First-principles data

Task: estimate the transition-state theory on RPBE with r²SCAN+rVV10's prefactor result for a single Hf adatom at a close-packed step of Pt(100) (remark: the same calculation in r2SCAN+rVV10 missed its lab check on barriers; the adatom is metastable, as it's lower once it enters or rearranges the surface).
Answer: rate per path of descending the step by a hop (25 °C) 1.7e-18 s⁻¹, rate per path of descending the step by a hop (100 °C) 1.9e-12 s⁻¹, rate per path of descending the step by a hop (250 °C) 1.5e-05 s⁻¹ and rate per path of descending the step by a hop (400 °C) 0.10 s⁻¹

Task: estimate the transition-state theory on r²SCAN+rVV10 result for the reaction O-SiH3* + Me2NNH2 → O-SiH2(NHNMe2)* + H2 (co-reactant's ligand exchange; following O-H* + SiH3(NiPr2) → O-SiH3* + HNiPr2; the grafted Si is bonded to one O of the surface) on α-cristobalite SiO2(101) at a hydroxyl coverage of 4.9 nm⁻² (one OH per silanol Si) (cell area 1.63 nm²) (remark: this method missed its lab check on barriers).
Answer: log10 of the rate constant of crossing the barrier in s⁻¹ (from the adsorbed state, 300 °C) -0.3 and log10 of the rate constant of crossing the barrier in s⁻¹ (from the adsorbed state, 400 °C) 1.4